Calculated properties

Compound  Symmetry  Case  experimental value  Method  Remark  Result
Mg4Al3O  R-3m  -  -  r2SCAN meta-GGA  -  incompressibility 69 GPa
Na2InAlSn4  C2  -  -  r2SCAN meta-GGA  -  density 4.77 g/cm³; E_compound − E_competing phases 8 meV atom⁻¹; atomization energy per atom 2.83 eV atom⁻¹
Sn3Te2Se  Pnma, #62  -  -  r2SCAN meta-GGA  -  incompressibility 21 GPa
DyAlWO6  Pna21, #33  -  -  r2SCAN meta-GGA  -  shear modulus μ 113 GPa; tensile modulus 285 GPa
Sr3La2Te10  I4/mmm, #139  -  -  rev-vdW-DF2  -  enthalpy of formation -1.23 eV atom⁻¹
CaZr2Ge2O6(BO3)2 (0001) surface  R-3, #148  -  -  r2SCAN meta-GGA  -  VBM depth below vacuum 5.15 eV
AlTaO4  Cmmm  -  -  HSE06 hybrid DFT  -  calculated Eg (direct) 3.49 eV; calculated band gap with SOC 3.50 eV
Ba2Hf7O16  R-3, #148  -  -  HSE06 hybrid DFT  -  calculated Eg (direct) 5.93 eV; calculated band gap with SOC 5.71 eV
Mg3TaO2N2  R-3m, #166  -  -  r2SCAN meta-GGA  -  volume per atom 9.8 A^3/atom
BaLa2O4 (311) surface  Fd-3m, #227  -  -  r2SCAN meta-GGA  -  VBM depth below vacuum 3.43 eV
La4O (111) surface  Pm-3m, #221  -  -  r2SCAN+rVV10  -  γ_surf 0.91 J/m²
InGaSiSe2  P3m1, #156  -  -  r2SCAN+rVV10  -  volume per atom 25.5 A^3/atom
KNaSn2Cl6  R3, #146  -  -  r2SCAN+rVV10  without LO-TO splitting  highest optical phonon frequency at Γ 261 cm⁻¹
MgZn2O3  Imm2, #44  -  -  r2SCAN meta-GGA  -  volume per atom 11.8 A^3/atom
Re2RuIr  P-6m2  -  -  r2SCAN meta-GGA  -  enthalpy of formation -0.15 eV atom⁻¹
TaMo3  Imma, #74  spin-orbit: if heavy  -  the Boltzmann equation for a metal (r2SCAN, scaled by Ziman's formula, with PBEsol's spin-orbit correction)  -  phonon-limited resistivity at 77 K from the Ziman formula (r2SCAN, including any spin-orbit correction) 0.64 micro-ohm cm
Cu2In3Sn  P-4m2, #115  -  -  r2SCAN, from the Fermi surface  -  average Drude plasma frequency 7.14 eV
RaPbF6  R-3, #148  -  -  Slack's formula on r2SCAN's elastic constants  -  Slack-model lattice thermal conductivity κL at 300 K 2.2 W/(m·K)
Li2Sn2S3  R-3m, #166  -  -  r2SCAN+rVV10  -  density 3.96 g/cm³; E_compound − E_competing phases 93 meV atom⁻¹; atomization energy per atom 3.62 eV atom⁻¹
TiSnCl6  R-3, #148  -  -  DD-RSH-CAM with spin-orbit coupling  -  calculated smallest vertical gap relative to the band gap Eg, both from DD-RSH-CAM 0.12 eV
La3AgIn2Se8  I-42d, #122  -  -  r2SCANh  -  calculated Eg (direct) 2.82 eV; density 5.83 g/cm³; E_compound − E_competing phases 46 meV atom⁻¹
Pt2SiS2  Pbcn, #60  -  -  r2SCAN meta-GGA  -  calculated Eg (direct) 0.43 eV
ZnMn4Fe3N8  P-4m2, #115  j: 1.2, double counting: fixed, bands: r2scan, kelvin: 600, wavelength: 5000  -  r2SCAN+DMFT at 600 K with J = 1.2 eV, no U on the anions and a fixed double counting, paramagnetic, from the conductivity under 0.5 eV  -  DMFT plasma energy from the partial conductivity sum rule with a cutoff of 0.5 eV 3.63 eV
half-Heusler LiCdSb  -  -  -  r2SCAN meta-GGA  -  density 5.36 g/cm³; E_compound − E_competing phases -47 meV atom⁻¹; atomization energy per atom 2.21 eV atom⁻¹
SrNi2P2  I4/mmm, #139  -  SrNi2P2 (phase not stated): superconducting temperature 1.4 K (single crystal)  isotropic Eliashberg theory in r2SCAN  -  r2SCAN superconducting transition temperature from isotropic Eliashberg theory 2.7 K
Ni4Al3Ge  Im-3m, #229  -  -  r2SCAN meta-GGA  -  incompressibility 180 GPa
Sr21La6O26  Immm  -  -  r2SCAN meta-GGA  -  transparency bandwidth above the lowest plasmon energy 0.17 eV; bandwidth of hyperbolic dispersion 0.00 eV; C*ab 8; lightness in CIE L*a*b* colour space 32; a* (CIE 1976 L*a*b*) 0.00; b* value 8
PbGeS2  P21/c, #14  -  -  HSE06 hybrid DFT  -  calculated Eg 1.93 eV
LiGa6Si (11-20) surface  R-3m, #166  -  -  r2SCAN+rVV10  -  WF 4.39 eV
GeB2As4O11 (201) surface  C2, #5  -  -  r2SCAN meta-GGA  perhaps lowered by a distortion  γ_surf 0.38 J/m²
MgBe3Te4  I-42m, #121  -  -  r2SCAN+rVV10  -  magnetic moment per atom 0.00 Bohr magnetons per atom
Zn2HfZrN4  Pmc21, #26  -  -  r2SCAN meta-GGA  -  incompressibility 150 GPa